DFT results

Crystal	Symmetry	System	Functional	Remark	Work function [eV]
Hf4NiGe (100) surface	I422, No. 97	12.9 Å slab	optB86b-vdW	-	3.36
Pd2P	Fm-3m	(111) surface, 19.6 Å film	rVV10	-	4.61
Au5Cu4Ge (101) surface	P4/mmm, No. 123	9.2 Å slab	HSE	-	4.47
Ba8Pt3Pd2 (110) surface	C2/m, No. 12	22.9 Å slab	HSE	doubtful: the differences between the cells may be largely numerical noise or rounding	2.22
MgZrZn2	P4/mmm	(110) surface, 4.4 Å film	r²SCAN+SOC	-	3.48
CaCu2P2	P4/nmm	(100) surface, 4.0 Å film	GGA-PBEsol	-	4.05
Mg5Zn4Al4 (101) surface	I4/m, No. 87	11.3 Å slab	SOGGA	-	3.86
Mo3Al8 (100) surface	C2/m, No. 12	13.5 Å slab	GGA-PBEsol	-	4.13
Pt2AgZn2	-	(100) thin film, thickness t ≈ 7 Å (ordered-cell indices), Pd substitution at the outermost Pt sites	r²SCAN	-	4.43
VP2S6	R3	sheet, 1 layer	rVV10	-	5.86
RbNbS3 (010) surface	Cmc21, No. 36	18.2 Å slab	GGA-PBEsol	doubtful	4.55
V4Mo3 (0001) surface	R-3m, No. 166	6.2 Å slab	r²SCAN	-	3.83
TiRhCoZn (110) surface	F-43m, No. 216	8.3 Å slab	HISS	-	4.36
V4Mo5 (110) surface	C2/m, No. 12	3.7 Å slab	r²SCAN	-	4.18
Mg8LaSb6	R-3	(11-20) surface, 8.1 Å film	WC	-	3.78
Hf3RhPd2Al3 (10-10) surface	P-62m, No. 189	6.2 Å slab	r²SCAN	-	3.77
MgLaZnIn (110) surface	F-43m, No. 216	7.7 Å slab	GGA-PBEsol	-	3.73
Zr2NiAsP (11-20) surface	P63/mmc, No. 194	7.6 Å slab	HSE	-	3.91
Zr2CoSi2	C2/m	(010) surface, 5.8 Å film	r²SCAN	-	4.06
Mg3Ir2CuIn3 (10-10) surface	P-62m, No. 189	19.8 Å slab	HSE	-	4.14
BaNiGe2 (11-20) surface	R-3m, No. 166	8.1 Å slab	GGA-PBEsol	-	3.23
NbPt2 (110) surface	Immm, No. 71	11.4 Å slab	r²SCAN+SOC	-	4.93
Pd2Te2SeS	P3m1, No. 156	nanosheet, 1 layer thick	r²SCAN+D3(BJ)	doubtful	6.11
Sr8Ca (001) surface	I4/mmm, No. 139	5.9 Å slab	HSE	-	2.43
ScAgZn2 (110) surface	Fm-3m, No. 225	9.0 Å slab	r²SCAN	-	3.94
NbW3Mo6 (010) surface	P21/m, No. 11	4.4 Å slab	GGA-PBEsol	-	4.51
UOs2 (10-10) surface	P63/mmc, No. 194	4.7 Å slab	HSE	-	3.73
NiCu (001) surface	C2/m, No. 12	8.5 Å slab	r²SCAN	doubtful	4.59
MnGaGe	I4/mmm	(001) surface, 11.5 Å film	GGA-PBEsol	-	4.78
AgCu4Zn5	P4/mmm	(110) surface, 8.1 Å film	GGA-PBEsol	-	4.59
TaGa2Al	I4/mmm	(100) surface, 15.2 Å film	HSE	-	4.26
Hf2Se3 (110) surface	P21/m, No. 11	12.7 Å slab	r²SCAN	doubtful: the cell's symmetry or starting geometry may have kept it from a lower structure	3.39